- Na$_{3}$Cu$_{3}$P$_{2}$ [R$\bar{3}$m, rhombohedral]: hybrid DFT (HSE06) computed least direct gap 1.33 eV
- La4Co3O9 [Pnma]: r²SCAN+U volume 13.8 Å³/atom
- BiGa2Al(BO3)4 [C2]: DFT (r2SCAN) net moment 0.00 μB/atom
- Ca$_{2}$PtIn$_{8}$ [P4/mmm, tetragonal]: DFT (r2SCAN) phonon-limited resistivity at 300 K 21.3 μΩ cm